We ran optB88-vdW//rev-vdW-DF2 on the reaction MoO2(acac)2(g) + 4/3 AlH3(N(CH3)3)(g) → Mo(s) + 4/3 AlH2(acac)(g) + 4/3 N(CH3)3(g) + 10/3 CO(g) + 3 H2(g) (acac: acetylacetonate) (remark: this method missed its lab check, putting depositions too far uphill) and found that its electronic reaction energy ΔE$_{r}$ is 4.63 eV, its Δ$_{r}$G at 200 °C, p$_{i}$ = 1 bar for every gas is -0.71 eV, its Δ$_{r}$G at 300 °C, p$_{i}$ = 1 bar for every gas is -1.66 eV and its Δ$_{r}$G at 400 °C, p$_{i}$ = 1 bar for every gas is -2.61 eV.
We ran r²SCAN+rVV10//rev-vdW-DF2 on the reaction Ru(C6H6)(tmm)(g) + 8 O3(g) → Ru(s) + C6H6(g) + 4 CO2(g) + 3 H2(g) + 8 O2(g) (tmm: trimethylenemethane) (remark: this method missed its lab check, putting depositions too far uphill) and found that its electronic reaction energy ΔE$_{r}$ is -31.37 eV, its Δ$_{r}$G at 200 °C, p$_{i}$ = 1 bar for every gas is -36.25 eV, its Δ$_{r}$G at 300 °C, p$_{i}$ = 1 bar for every gas is -37.19 eV and its Δ$_{r}$G at 400 °C, p$_{i}$ = 1 bar for every gas is -38.12 eV.
We ran RPBE//rev-vdW-DF2 on the reaction Rh(acac)(cod)(g) + 63/4 O2(g) → Rh(s) + 11 CO2(g) + 2 CO(g) + 19/2 H2O(g) (acac: acetylacetonate, cod: 1,5-cyclooctadiene) (remark: this method missed its lab check, putting depositions too far uphill) and found that its electronic reaction energy ΔE$_{r}$ is -62.39 eV, its Δ$_{r}$G at 200 °C, p$_{i}$ = 1 bar for every gas is -66.24 eV, its Δ$_{r}$G at 300 °C, p$_{i}$ = 1 bar for every gas is -67.07 eV and its Δ$_{r}$G at 400 °C, p$_{i}$ = 1 bar for every gas is -67.91 eV.
When the reaction Ir(EtCp)(cod)(g) + 81/4 O2(g) → Ir(s) + 15 CO2(g) + 21/2 H2O(g) (cod: 1,5-cyclooctadiene) is calculated with rev-vdW-DF2 (remark: this method missed its lab check, putting depositions too far uphill), the electronic reaction energy ΔE$_{r}$ is -83.87 eV, the Δ$_{r}$G at 200 °C, p$_{i}$ = 1 bar for every gas is -86.20 eV, the Δ$_{r}$G at 300 °C, p$_{i}$ = 1 bar for every gas is -86.78 eV and the Δ$_{r}$G at 400 °C, p$_{i}$ = 1 bar for every gas is -87.37 eV.